* Ti4CN3 in Cmmm, (100)-plane biaxial strain: +0.5%: DFT (PBE) average volume per atom 9.8 Å³/atom
* Ba2Mn2As2O in P63/mmc: DFT (r2SCAN) (remark: not the ground state) magnetization M 1.43 Bohr magnetons per atom
* tin platinum sulfide (SnPtS4), atomically thin sheet, biaxial in-plane strain ε = +3.6%: DFT (PBE) valence band maximum below the vacuum level 6.27 eV
* TiSi2O6 in C222: DFT (PBEsol) lowest optical phonon frequency at Γ (imaginary shown as negative) -51.68 1/cm, ⟨ε∞⟩ 2.766, zero-frequency electronic refractive index (directional average) 1.663
* HfZr3N4 in Cmmm: DFT (PBEsol) formation energy per atom -1.98 eV/atom
* InGaSTe in Pmn21: HSE06@PBE calculated minimum vertical band gap 1.540 eV
* tetragonal PbTiO3 in P4mm, (110)-plane biaxial strain: -2%: DFT (PBE) calculated minimum vertical band gap 2.862 eV
* indium gallium zinc oxide (InGaZnO4) in R3m, ε = -1.5% along [11-20], all other strain components zero: optB88-vdW calculated band gap 1.26 eV; vs experiment: unstrained InGaZnO4 (phase not stated): band gap = 3.4 eV
* cobalt nickel germanide (CoNi3Ge4) in R3: DFT (r2SCAN) Fermi-level density of states 0.512 states/eV per atom
* LaYS3 in P3m1: DFT (PBEsol) lowest optical phonon frequency at Γ (imaginary shown as negative) 84.08 1/cm, ⟨ε∞⟩ 7.448, zero-frequency electronic refractive index (directional average) 2.729, linear birefringence (e-ray index minus o-ray index) -0.005
* tungsten molybdenum nitride (WMoN2) in Cm: PET-MAD-S 1.6 (machine-learned potential) average volume per atom 10.1 Å³/atom
* hexagonal FeSe in P63/mmc, +0.75% biaxial strain in the (0001) plane: DFT (PBE) (0001) out-of-plane strain -0.412 %